{"formula": "Ti7SiN8", "sg": "Fm-3m, #225", "case": "C interstitial", "xc": "r²SCAN", "remark": "with the framework broken", "C binding energy (one added atom) [eV]": -3.20}
{"formula": "Co3Fe2Si", "sg": "Cmmm, #65", "xc": "r²SCAN", "density [g/cc]": 7.85, "energy relative to competing phases [meV atom⁻¹]": 43, "E_coh [eV atom⁻¹]": 5.00, "Fermi-level density of states [per eV per atom]": 0.29}
{"formula": "Ga3Ca2Si", "sg": "Pmm2, #25", "case": "(010) surface", "xc": "r²SCAN", "surface energy [J/m^2]": 1.08}
{"formula": "Sc3SbTe2", "sg": "R-3m", "xc": "r²SCAN+rVV10", "γ (most stable face and termination) [J/m^2]": 0.73, "Φ (lowest-energy face, lowest-energy termination) [eV]": 3.92}
{"formula": "Au3AgS2", "sg": "R-3m, #166", "xc": "r²SCAN", "volume per atom [Å³/atom]": 24.1}
{"formula": "MgHgSn2P4", "sg": "I-4", "xc": "r²SCAN+rVV10", "magnetization M [Bohr magnetons per atom]": 0.00}
{"formula": "CsCl-type ZnGd", "case": "(211) surface", "xc": "r²SCAN", "workfunction [eV]": 3.20}
{"formula": "AlFe3Mn4", "sg": "Pmmm, #47", "case": "(001) surface, slab: large", "xc": "the study of adsorption in BEEF-vdW (on RPBE's structures)", "Bayesian error estimate σ for the adsorption energy of hydrogen (BEEF-vdW) [eV]": 0.09, "Bayesian error estimate σ for the adsorption energy of sulfur (BEEF-vdW) [eV]": 0.16, "BEEF-vdW ensemble standard deviation of E_ads(H) − E_ads(S) [eV]": 0.13}
{"formula": "LaRhIn2", "sg": "Cmcm", "xc": "r²SCAN", "magnetization M [Bohr magnetons per atom]": 0.00}
{"formula": "Pd2SnAs", "sg": "P21/c", "case": "(100) surface, sites: 2", "xc": "the study of adsorption in the RPA (on RPBE's orbitals and structures)", "energy of on-top CO relative to the most favourable alternative site in the random-phase approximation [eV]": -0.47}
{"formula": "HgZn3O4", "sg": "Pmn21", "case": "ion: O, by: vacancy, directions: 3", "xc": "a learned potential (on structures that it relaxed and DFT didn't)", "Em(V_O) for 3D percolation (MLIP) [eV]": 1.08}
{"formula": "CsScS2", "sg": "R-3m", "xc": "r²SCAN+rVV10", "ΔEf [eV atom⁻¹]": -2.01}